Simulation summary

Task: estimate the DD-PBE0 on HSE06 geometries result for a Mg vacancy defect adjacent to N replacing O (VMg–NO) in MgO (Fm3̄m) (charge +1, spin 1, about Cs symmetry, nucleus: O with 1 N at 1.30 Å and 4 Mg at 2.16 to 2.45 Å, 1.3 Å from the atom with the most spin).
Answer: ¹⁷O isotropic hyperfine coupling constant -20.6 MHz, anisotropic part b of the ¹⁷O hyperfine interaction (A∥ = a_iso + 2b) 16.4 MHz, ¹⁷O quadrupole coupling constant -10.1 MHz and site spin magnetisation (Voronoi-cell integration) 0.349 electrons

Task: estimate the DFT-HSE06 result for Ti replacing Ga adjacent to Li replacing Ga (TiGa–LiGa) in β-Ga₂O₃ (charge +2, spin 3/2, on the Ga site with 4 O at a mean 1.84 Å and the Ga site with 6 O at a mean 2.00 Å, about Cs symmetry, nucleus: O with 1 Li at 1.89 Å and 2 Ga at 1.89 to 2.01 Å, 2.99 Å from the atom with the most spin, mean of 2 alike) (remark: the ground state is unsure).
Answer: ¹⁷O isotropic hyperfine coupling constant -20.3 MHz, anisotropic part b of the ¹⁷O hyperfine interaction (A∥ = a_iso + 2b) -41.5 MHz, ¹⁷O quadrupole coupling constant -12.2 MHz, ηQ 0.52, site spin magnetisation (Voronoi-cell integration) 0.815 electrons and s-orbital spin population in the atom's PAW sphere 0.013 electrons

Task: estimate the DD-PBE0 on HSE06 geometries result for the H interstitial adjacent to F replacing O (Hᵢ–F_O) in HfSiO₄ (I4₁/amd) (charge -1, spin 1/2, about C1 symmetry, nucleus: O with 1 Si at 1.61 Å and 2 Hf at 2.20 Å, 2.2 Å from the atom with the most spin) (remark: this charge is never the stable one).
Answer: ¹⁷O isotropic hyperfine coupling constant 1.81 MHz, anisotropic part b of the ¹⁷O hyperfine interaction (A∥ = a_iso + 2b) -2.05 MHz and site spin magnetisation (Voronoi-cell integration) 0.042 electrons

Task: estimate the DFT-HSE06 result for Si on Hf's site next to Ta on Hf's site in HfZrO4 (Pc) (polar orthorhombic phase, Hf and Zr in alternate (001) planes, charge 0, spin 1/2, about C1 symmetry, nucleus: O with 1 Ta at 2.06 Å, 1 Hf at 2.12 Å and 1 Zr at 2.13 Å, 2.06 Å from the atom with the most spin) (remark: this charge is never the stable one).
Answer: ¹⁷O isotropic hyperfine coupling constant 4.18 MHz, anisotropic part b of the ¹⁷O hyperfine interaction (A∥ = a_iso + 2b) -3.18 MHz, ¹⁷O quadrupole coupling constant 2.23 MHz, ηQ 0.31, site spin magnetisation (Voronoi-cell integration) 0.040 electrons and s-orbital spin population in the atom's PAW sphere -0.001 electrons

Task: estimate the PBEsol on HSE06 geometries result for La replacing Zr adjacent to La replacing Zr (LaZr–LaZr) in zircon-type ZrSiO₄ (charge +2, spin 2, about C2 symmetry, nucleus: O with 1 Si at 1.65 Å and 1 Zr at 2.12 Å, with the most spin, mean of 2 alike) (remark: the defect's images may have set the spin's place).
Answer: ¹⁷O isotropic hyperfine coupling constant -6.74 MHz, anisotropic part b of the ¹⁷O hyperfine interaction (A∥ = a_iso + 2b) -17.5 MHz, ¹⁷O quadrupole coupling constant -6.50 MHz and site spin magnetisation (Voronoi-cell integration) 0.446 electrons

Task: estimate the r²SCAN on HSE06 geometries result for Co on Ga's site in InGaZnO4 (P2/m) (Ga and Zn ordered in rows, charge -1, spin 3/2, about Cs symmetry, nucleus: O with 1 Ga at 1.85 Å, 2 Zn at 1.95 to 2.19 Å and 1 Co at 2.02 Å, 2.02 Å from the atom with the most spin, mean of 2 alike) (remark: in a test radical the isotropic part was over 25% off the all-electron value).
Answer: ¹⁷O isotropic hyperfine coupling constant -15.5 MHz and anisotropic part b of the ¹⁷O hyperfine interaction (A∥ = a_iso + 2b) -2.50 MHz

Task: estimate the DD-PBE0 on HSE06 geometries result for Zn replacing Al adjacent to Si replacing Al (ZnAl–SiAl) in α-Al₂O₃ (charge +1, spin 1/2, about C1 symmetry, nucleus: O with 3 Al at 1.87 to 1.94 Å and 1 Zn at 2.06 Å, 2.56 Å from the atom with the most spin).
Answer: ¹⁷O isotropic hyperfine coupling constant -32.8 MHz, anisotropic part b of the ¹⁷O hyperfine interaction (A∥ = a_iso + 2b) -36.3 MHz, ¹⁷O quadrupole coupling constant -4.12 MHz and site spin magnetisation (Voronoi-cell integration) 0.213 electrons

Task: estimate the r²SCAN on HSE06 geometries result for C on O's site next to F on O's site in bixbyite In2O3 (Ia-3) (charge 0, spin 1/2, about C1 symmetry, nucleus: O with 4 In at 2.13 to 2.22 Å, 3.42 Å from the atom with the most spin) (remark: this charge is never the stable one; in a test radical the isotropic part was over 25% off the all-electron value).
Answer: ¹⁷O isotropic hyperfine coupling constant -11.0 MHz and anisotropic part b of the ¹⁷O hyperfine interaction (A∥ = a_iso + 2b) -5.32 MHz

Task: estimate the r²SCAN on HSE06 geometries result for the H interstitial adjacent to Si replacing Y (Hᵢ–Si_Y) in cubic Y₂O₃ (Ia3̄) (charge +1, spin 1/2, on the Y site with 6 O at a mean 2.28 Å, about C1 symmetry, nucleus: O with 1 H at 1.00 Å and 3 Y at 2.26 to 2.37 Å, 3.1 Å from the atom with the most spin) (remark: this charge is never the stable one; in a test radical the isotropic part was over 25% off the all-electron value).
Answer: ¹⁷O isotropic hyperfine coupling constant -71.0 MHz and anisotropic part b of the ¹⁷O hyperfine interaction (A∥ = a_iso + 2b) -15.8 MHz

Task: estimate the r²SCAN on HSE06 geometries result for N replacing O adjacent to As replacing Ge (NO–AsGe) in rutile GeO₂ (charge +1, spin 1/2, about Cs symmetry, nucleus: O with 3 Ge at 1.87 to 1.92 Å, 2.68 Å from the atom with the most spin, mean of 2 alike) (remark: in a test radical the isotropic part was over 25% off the all-electron value).
Answer: ¹⁷O isotropic hyperfine coupling constant -1.92 MHz and anisotropic part b of the ¹⁷O hyperfine interaction (A∥ = a_iso + 2b) -3.08 MHz

Q: What does PBEsol on HSE06 geometries give for Zr replacing Hf adjacent to Lu replacing Hf (ZrHf–LuHf) in monoclinic HfO₂ (charge 0, spin 1/2, about C1 symmetry, nucleus: O with 2 Hf at 2.00 to 2.09 Å and 1 Lu at 2.14 Å, 2.86 Å from the atom with the most spin)?
A: The ¹⁷O isotropic hyperfine coupling constant is -4.36 MHz, the anisotropic part b of the ¹⁷O hyperfine interaction (A∥ = a_iso + 2b) is -7.53 MHz, the ¹⁷O quadrupole coupling constant is 1.17 MHz and the site spin magnetisation (Voronoi-cell integration) is 0.048 electrons.

Task: estimate the DD-PBE0 on HSE06 geometries result for In replacing Zr (InZr) in monoclinic ZrO₂ (P2₁/c) (charge +1, spin 1, about C1 symmetry, nucleus: O with 3 Zr at 2.10 to 2.17 Å and 1 O at 2.32 Å, 5.07 Å from the atom with the most spin) (remark: a lower, rearranged state exists).
Answer: ¹⁷O isotropic hyperfine coupling constant -22.5 MHz, anisotropic part b of the ¹⁷O hyperfine interaction (A∥ = a_iso + 2b) -24.7 MHz, ¹⁷O quadrupole coupling constant -4.74 MHz and site spin magnetisation (Voronoi-cell integration) 0.305 electrons